Simulation summary

Task: estimate the SevenNet-l3i5 (machine-learned potential) result for RuNi4Al5 (P4/mmm) (+0.75% uniaxial strain along [001]).
Answer: energy difference ΔE with respect to the unstrained lattice 0.201 meV per atom and longitudinal stress in uniaxial tension (+) or compression (−) 0.684 GPa